Calculated properties

## α-quartz SiO2 [P3221], Al on Si's site next to S on O's site, charge -1
r2SCAN results
mean Bader charge on 2 O atoms at 2.2 Å from the defect centre: -1.62 e
Bader effective charge of an individual O atom at a distance of 2.4 Å from the defect center: -1.62 e
Bader effective charge of an individual Si atom at a distance of 2.6 Å from the defect center: 3.11 e
Bader effective charge of an individual Si atom at a distance of 3.1 Å from the defect center: 3.22 e
Bader effective charge of an individual O atom at a distance of 3.2 Å from the defect center: -1.62 e
Bader effective charge of an individual O atom at a distance of 3.3 Å from the defect center: -1.62 e

## Ga$_{2}$O$_{3}$ [C2/m, monoclinic], β-gallia-type structure, axes b < c < a, β = 104°
r2SCAN results
Bader charge of O (on the site beside 4 Ga): -1.31 e
Bader charge of O (on the site beside 3 Ga): -1.30 e
Bader charge of Ga (on the site beside 6 O): 2.00 e
Bader charge of Ga (on the site beside 4 O): 1.91 e

## aminated m-HfO$_{2}$(001) with 3.8 bridging NH$_{2}$/nm² and 3.8 bridging OH/nm², surface O atom (bonded to 2 Hf, and to Hf of the adsorbate; 0.4 Å below the adsorbate-free surface's top heavy atom) beside the adsorbed product of the step N-H* + HfCl4 → N-HfCl3* + HCl, coverage 0.95 per nm²
r²SCAN on r²SCAN+rVV10 geometries results
remark: the surface is metastable, as it has a lower form; the product may have lower forms
ground-state Bader charge of O: -1.30 e
q$_{Bader}$(O) with the core hole (hole charge included): -0.80 e

## wurtzite ZnO [P63mc], S on O's site next to a vacancy of Zn, charge 0, atom: O with 1 S at 1.76 Å and 3 Zn at 2.07 to 2.18 Å, 1.7 Å from the defect
r2SCAN results
ground-state Bader charge of O: -1.12 e
O Bader charge variation ΔQ with respect to the perfect lattice: 0.15 e

## (2×2)-O/Ru(0001) (0.25 ML, hcp hollow), surface O atom (bonded to Ru, and to Si of the adsorbate; 0.8 Å above the adsorbate-free surface's top heavy atom) beside reacted SiH3Cl (split into ClHSi (on O and Ru) and 2 × H (on Ru)), coverage 0.99 per nm²
r²SCAN on r²SCAN+rVV10 geometries results
remark: other products may be lower
ground-state Bader charge of O: -1.32 e
q$_{Bader}$(O) with the core hole (hole charge included): -0.85 e

## Si$_{2}$N$_{2}$O [Cmc2$_{1}$, orthorhombic], phosphorus dopant on a silicon site, charge -1, atom: O with 1 P at 1.61 Å and 1 Si at 1.65 Å, 1.6 Å from the defect
r2SCAN results
ground-state Bader charge of O: -1.59 e
O Bader charge variation ΔQ with respect to the perfect lattice: 0.05 e

## amorphous Al2O3 with 7.2 F per nm², O atom (bonded to H and C, and to Al of the surface) of intact adsorbed EtOH, coverage 0.90 per nm²
r²SCAN on r²SCAN+rVV10 geometries results
remark: one small patch, and a learned potential made the glass; the surface is metastable, as it has a lower form
ground-state Bader charge of O: -1.25 e
q$_{Bader}$(O) with the core hole (hole charge included): -0.78 e
adsorbate Bader electron gain in the core-hole state (overstates charge transfer): 0.10

## pristine tungsten (110) substrate, O atom (bonded to C, and to W of the surface) of intact adsorbed CO2, coverage 0.88 per nm²
r²SCAN on r²SCAN+rVV10 geometries results
remark: at best metastable, as a reacted form is lower
ground-state Bader charge of O: -1.17 e
q$_{Bader}$(O) with the core hole (hole charge included): -0.76 e
adsorbate Bader electron gain in the core-hole state (overstates charge transfer): 0.77